DFT results

compound; symmetry; system; functional; remark; result
the gas-phase reaction TaI5 + SiH4 → TaHI4 + SiH3I; -; -; CCSD(T)//PBE0-D3(BJ); not checked against measurements; ΔH‡ (298 K), one step, relative to separated reactants 67.5 kJ/mol
O vacancy with added 2 F near the interface of HfO2/SiO2 on Si0.75Ge0.25(001) strained to Si; -; 0.1 Å into the amorphous SiO2 from interface 1, the upper (001) face of Si0.75Ge0.25 against SiO2; HSE; one site in one model; "net spin moment of the cell at charge +1 1 Bohr magnetons; Hirshfeld spin moment of the Si atom carrying the most spin, charge state +1 0.48 Bohr magnetons"
ZnInGaO4 (IGZO); R3m; point defect Au_{Zn}, ordered model, charge +1; HSE; its small supercell probably lowers the symmetry; "interatomic separation r(Au-O) for the 3 O atoms closest to Au 2.01 Å; force constant k of the Au–O stretch (3 nearest O atoms) 12.1 eV/Å²; Au–O distance (4th nearest O atom) 2.03 Å; k_stretch(Au–O) for the 4th nearest O 10.8 eV/Å²; Au–O distance (5th nearest O atom) 2.51 Å; k_stretch(Au–O) for the 5th nearest O 1.2 eV/Å²"
gaseous XeF3⁻; -; anion of: xenon trifluoride; ωB97M-V//ωB97X-D3(BJ); -; multiplicity of the most stable spin state 1
V_O near the a-HfO2/1L-MoS2 interface; -; 6.1 Å into the amorphous HfO2 from interface 1, at a site bonded to 3 Hf, Fermi level at the VBM of monolayer MoS2, against O2 molecules; r²SCAN+rVV10; "one site in one model; includes a wider rearrangement of the stack; not converged with the cell's size; a lower structure may be missing; not checked against measurements"; defect formation energy in charge state +2 1.29 eV
Mo5Si3 (pentamolybdenum trisilicide); I4/mcm; off-center Cl on the Mo site, the 16k Mo site; LAK + defect scattering theory; not checked against measurements; average residual resistivity per at.% over crystal directions, dilute limit 48.2 μΩ cm per at.%
SiCl2I2 adsorbed on Si-terminated IrSi(011) (axes b < a < c); -; -; rev-vdW-DF2; this method missed its lab check; "E_ads (negative if bound) -0.83 eV; formation energy referenced to gas-phase HCl, SiH4, HI and H2 -3.69 eV"
(110) face of bare molybdenum; -; ordered monolayer of the thiol C8H18S (R-SH → RS* + ½ H2, R = octyl), 3.58 molecules per nm², 1 per cell; rev-vdW-DF2; "this kind of calculation missed its lab check; such tilts were far too large"; tail tilt angle θ from the surface normal 51 °
one Ir adatom on free-standing monolayer h-BN carrying a single Stone-Wales defect; -; at the transition state for passing through; r²SCAN+rVV10; the atom heals the defect; "out-of-plane position relative to the sheet center plane 1.69 Å; atoms-in-molecules (AIM) charge on Ir -0.32 e; μ_Ir (Hirshfeld) 0.60 Bohr magnetons; net spin moment 1 Bohr magnetons; nearest-neighbor Ir–B distance 2.03 Å; nearest-neighbor Ir–N distance 2.12 Å"
non-crystalline HfF4; -; reaction Hf* + 4 F* + SiCl4(g) → Hf vacancy + HfF3Cl(g) + SiFCl3(g) at a top Hf atom (originally bonded to 6 F), 1.39 nm² cell; RPBE//r²SCAN+rVV10; "r2SCAN+rVV10 missed its lab check on which materials etch; one site of one small amorphous model"; overall reaction energy, normalized per atom removed 0.46 eV
2H-molybdenum(IV) selenide; P63/mmc; point defect P_{i}; DD-RSH-CAM; "a lower state may be missing; this method missed its lab check"; "acceptor ionization energy (0/−1) 0.37 eV; acceptor level (0/−1) below E_c 1.01 eV"
H2O + SiH2(OH)(SnH3) → SiH2(OH)2 + SnH4 (in water); -; undissociated molecules at 1 mol/L in pure water, no explicit solvent; LC-ωPBE-D3(BJ)/SMD//B3LYP-D4; checked against only a few measurements; Gibbs free energy of reaction at 25 °C -88.8 kJ/mol
InP; F-43m; Sb on In's site at the intrinsic stacking fault on (111), charge 0; r²SCAN (VASP); -; "Bader charge on Sb at the site closest to the fault plane 0.8 e; closest antimony–phosphorus contact at the position nearest the plane of the fault 2.700 Å; Sb off-site displacement (site nearest the fault plane) 0.03 Å; QTAIM charge of Sb at a site remote from the fault 0.8 e; smallest antimony–phosphorus separation well away from the fault 2.696 Å; off-center displacement of Sb far from the fault 0.01 Å"
slab model of the orthorhombic Pca21 ZrO2 (010) surface (free-standing, 6 cation layers); -; polar axis c, at +3% biaxial strain, bare; r²SCAN on r²SCAN+rVV10 geometries; "not checked against measurements; it may have no barrier to the lower form; only metastable"; "surface energy (mean of both faces, relative to the equally strained crystal) 1.72 J/m²; energy relative to the unstrained bulk monoclinic (P21/c) phase 612.4 meV per cation; abs. face-to-face vacuum-level offset 0.00 eV"
bare, unpassivated (110) RuAl; -; "N atom (bonded to 2 C and Si, and to Ru of the surface; one of 2 alike) of intact adsorbed SiH(NMe2)3, coverage 1.00 per nm²"; r²SCAN ΔSCF on r²SCAN+rVV10 geometries; "not checked against measurements; at best metastable, as a reacted form is lower"; initial-state part of the N 1s shift (relative to N bonded to 2 C and Si in gaseous SiH(NMe2)3, after adding the adsorbate-free surface's work function) 3.02 eV
reaction Rh(cod)(Cp)* → Rh(cod)* + (Cp)* on Rh(111) precovered with 10.2 H per nm²; -; 1.57 nm² cell, cod: 1,5-cyclooctadiene; rev-vdW-DF2; "this method missed its lab check on clean surfaces' barriers; any barrier to entering the layer is left out; the saddle is mainly another motion than the bond's breaking"; E_a,app (from the gas-phase reactant) -0.62 eV